First-principles data

Ca$_{2}$Mg$_{5}$Y(100) slab (#139), t$_{film}$ = 13.3 Å; r²SCAN; mean distance to the nearest neighbour 3.201 Å; distance between the film's outermost nuclei 11.05 Å; shortest distance between two atoms 3.009 Å
ordered Cd$_{0.6}$Zn$_{0.4}$Se$_{0.2}$Te$_{0.8}$(11$\bar{2}$0) slab (#160), t$_{film}$ = 8.8 Å; r²SCAN; ionization energy 5.6 eV
AuCu3-type YbIn$_{3}$; MVS (remark: 4f levels left out); calculated band gap 0.0 eV
TaVO$_{5}$ (#62), substitutional Ge on the Ta site, 1-in-4 replacement; r²SCAN; substitution energy 7.5 eV